First-principles data

Cu2CdGeSe4 (Pmn21), Ge on Cu's site
functional: r2SCAN with HSE06 band edges
transition level above valence band (+2/+1): 0.07 eV
transition level below conduction band (+2/+1): 0.87 eV
transition level above valence band (+1/0): 0.93 eV
transition level below conduction band (+1/0): 0.01 eV

HgBeSe2 (No. 33), Se self-interstitial
functional: HSE06
remark: further charges may be stable
transition level above valence band (+2/0): 0.52 eV
transition level below conduction band (+2/0): 1.39 eV

silver copper sulfide (No. 62), H in an interstitial position
functional: DD-RSH-CAM
transition level above valence band (+1/-1): 0.84 eV
transition level below conduction band (+1/-1): 0.51 eV

ordered Hg0.25Cd0.75Se (No. 31), H in an interstitial position
functional: DD-RSH-CAM
transition level above valence band (+1/0): 1.56 eV
transition level below conduction band (+1/0): 0.00 eV

CdSiAsP (I212121), In on Cd's site
functional: r2SCAN with HSE06 band edges
transition level above valence band (+1/0): 1.82 eV
transition level below conduction band (+1/0): 0.03 eV

Mg2Ge3O8 (C2/m), N on O's site, site 4i at 0.1 0 0.37
functional: HSE06
remark: further charges may be stable
transition level above valence band (0/-1): 2.33 eV
transition level below conduction band (0/-1): 2.98 eV

YIn3S6 (P21/m), In on S's site, site 2e at 0.1 0.25 0.45
functional: r2SCAN with HSE06 band edges
remark: further charges may be stable; From another starting structure this defect rearranged the whole cell, so a lower form exists, its energies are upper limits, and its levels may be wrong
transition level above valence band (+3/+2): 1.46 eV
transition level below conduction band (+3/+2): 0.51 eV
transition level above valence band (+2/+1): 1.46 eV
transition level below conduction band (+2/+1): 0.51 eV
transition level above valence band (+1/0): 1.60 eV
transition level below conduction band (+1/0): 0.37 eV

P-phase copper(I) tetrathiomolybdate, H in an interstitial position
functional: HSE06
transition level above valence band (+1/0): 0.83 eV
transition level below conduction band (+1/0): 1.00 eV

cadmium germanium nitride (No. 122), antisite N on the Ge sublattice
functional: r2SCAN with HSE06 band edges
transition level above valence band (+1/0): 1.73 eV
transition level below conduction band (+1/0): 0.29 eV

ferroelectric orthorhombic hafnium oxide, Bi substituting for Hf
functional: DD-RSH-CAM
remark: further charges may be stable
transition level above valence band (+1/-1): 2.46 eV
transition level below conduction band (+1/-1): 4.72 eV

wurtzite magnesium telluride (No. 186), vacant Te site
functional: DD-RSH-CAM
transition level above valence band (+2/0): 2.22 eV
transition level below conduction band (+2/0): 1.86 eV
transition level above valence band (0/-1): 3.32 eV
transition level below conduction band (0/-1): 0.75 eV
transition level above valence band (-1/-2): 3.70 eV
transition level below conduction band (-1/-2): 0.38 eV

C4H4BrN2NaO3 (No. 15), vacant C site, 8f site at (0.21, 0.05, 0.67)
functional: DD-RSH-CAM
transition level above valence band (+2/+1): 0.86 eV
transition level below conduction band (+2/+1): 5.91 eV
transition level above valence band (+1/0): 1.45 eV
transition level below conduction band (+1/0): 5.32 eV
transition level above valence band (0/-1): 6.23 eV
transition level below conduction band (0/-1): 0.55 eV

Cu3GaAl2Se6 (C2), N on Se's site, site 4c at 0.08 0.38 0.67
functional: DD-RSH-CAM
transition level above valence band (0/-1): 0.96 eV
transition level below conduction band (0/-1): 1.64 eV

Lu(SeO3)F (No. 11), Hf substituting for Lu
functional: HSE06
transition level above valence band (+1/0): 3.84 eV
transition level below conduction band (+1/0): 1.57 eV
transition level above valence band (0/-1): 3.87 eV
transition level below conduction band (0/-1): 1.54 eV

Hg2Ge2AsP3 (C2), La on Hg's site
functional: HSE06
transition level above valence band (+1/0): 0.49 eV
transition level below conduction band (+1/0): 0.00 eV

LN-type zinc metastannate, vacant Zn site
functional: HSE06
remark: further charges may be stable
transition level above valence band (0/-1): 1.17 eV
transition level below conduction band (0/-1): 1.97 eV
transition level above valence band (-1/-2): 1.17 eV
transition level below conduction band (-1/-2): 1.97 eV

chalcopyrite zinc germanium phosphide (No. 122), antisite P on the Zn sublattice
functional: r2SCAN with HSE06 band edges
transition level above valence band (0/-1): 1.32 eV
transition level below conduction band (0/-1): 0.57 eV

HP2-SiS2 (P21/c), Si on S's site, site 4e at 0.41 0.14 0.58
functional: DD-RSH-CAM
transition level above valence band (+2/+1): 1.43 eV
transition level below conduction band (+2/+1): 3.25 eV
transition level above valence band (+1/0): 1.71 eV
transition level below conduction band (+1/0): 2.97 eV
transition level above valence band (0/-1): 3.37 eV
transition level below conduction band (0/-1): 1.32 eV

indium fluoride (No. 167), In self-interstitial
functional: DD-RSH-CAM
remark: further charges may be stable
transition level above valence band (+3/+2): 6.93 eV
transition level below conduction band (+3/+2): 3.47 eV
transition level above valence band (+2/+1): 7.08 eV
transition level below conduction band (+2/+1): 3.33 eV

PbTi3O7 (No. 11), antisite Ti on the Pb sublattice
functional: HSE06
remark: further charges may be stable
transition level above valence band (+2/+1): 2.57 eV
transition level below conduction band (+2/+1): 0.75 eV

θ-Al2O3 (C2/m), Mg on Al's site next to interstitial H
functional: r2SCAN
transition level above valence band (0/-2): 4.09 eV

Rb2Na3ReO6 (No. 12), Mo substituting for Re
functional: r2SCAN with HSE06 band edges
remark: further charges may be stable
transition level above valence band (+1/0): 1.45 eV
transition level below conduction band (+1/0): 2.09 eV
transition level above valence band (0/-1): 1.63 eV
transition level below conduction band (0/-1): 1.91 eV

BeAl2SiN4 (No. 121), antisite Be on the Al sublattice
functional: HSE06
remark: further charges may be stable
transition level above valence band (0/-1): 1.08 eV
transition level below conduction band (0/-1): 3.61 eV

wurtzite-derived Mg2SbN3 (Cmc21), Al on Mg's site
functional: r2SCAN with HSE06 band edges
transition level above valence band (+1/0): 2.66 eV
transition level below conduction band (+1/0): 0.04 eV

Y6SeO12 (No. 148), O self-interstitial
functional: r2SCAN with HSE06 band edges
transition level above valence band (+1/0): 0.96 eV
transition level below conduction band (+1/0): 2.96 eV
transition level above valence band (0/-2): 2.15 eV
transition level below conduction band (0/-2): 1.76 eV

monoclinic ZrO2 (P21/c), Al on Zr's site next to Al on Zr's site
functional: HSE06
remark: the host may rearrange around Al_Zr–Al_Zr(+1); a lower state of Al_Zr–Al_Zr(+1) may be missing
transition level above valence band (+1/0): 1.05 eV
transition level below conduction band (+1/0): 4.16 eV

ordered Ba0.25Sr0.75TiO3 (No. 123), vacant O site, Wyckoff site 2h, x = 0.5, y = 0.5, z = 0.25
functional: r2SCAN with HSE06 band edges
remark: further charges may be stable; By its imaginary polar vibration the perfect crystal would distort at 0 K, and these numbers are for the undistorted form
transition level above valence band (+2/+1): 3.28 eV
transition level below conduction band (+2/+1): 0.00 eV
transition level above valence band (+1/0): 3.29 eV
transition level below conduction band (+1/0): 0.00 eV

Ag2ZnIn2S5 (No. 8), antisite Ag on the Zn sublattice
functional: r2SCAN with HSE06 band edges
transition level above valence band (0/-1): 0.20 eV
transition level below conduction band (0/-1): 1.04 eV

wurtzite AlN (P63mc), Zn on Al's site
functional: r2SCAN with HSE06 band edges
remark: further charges may be stable
transition level above valence band (0/-1): 1.30 eV
transition level below conduction band (0/-1): 4.30 eV
lab value: AlN (wurtzite, P63mc): defect level above the valence band 740 meV (film, for Zn, acceptor, photoluminescence)

ordered Hf0.5Zr0.5O2 (No. 7), Si–vacancy defect pair (Si_Hf–Va_O), chemically ordered alloy
functional: r2SCAN
transition level above valence band (+2/0): 3.38 eV
transition level above valence band (0/-1): 3.92 eV
transition level above valence band (-1/-2): 4.02 eV

IGZO (No. 10), Al–Zn defect pair (Al_Ga–Zn_Ga), chemically ordered alloy
functional: r2SCAN
transition level above valence band (0/-1): 0.21 eV

CaAgSb (Pnma), Sn on Sb's site
functional: r2SCAN with HSE06 band edges
transition level above valence band (0/-1): 0.01 eV
transition level below conduction band (0/-1): 0.41 eV